DFT results

Q: What does r²SCAN+D3(BJ) give for Ga substituting for Hg in Mg2HgZnTe4 (P-4m2) (1 in 4) (remark: doubtful)?
A: The total spin moment ms of the cell is 0.250 μB and the maximum site-projected spin moment is 0.055 μB.

Q: What does optPBE-vdW give for Al-site Cr in Ti4AlN3 (P6_3/mmc) (doped with 25% chromium) (remark: doubtful: the moment doesn't fit the electron count, so bands are partly filled on this k-mesh)?
A: The total spin moment ms of the cell is 2.847 μB and the maximum site-projected spin moment is 2.512 μB.